First-principles data

Formula	Symmetry	Method	Volume [Å³/atom]
NaB2F7	C2	PBE	17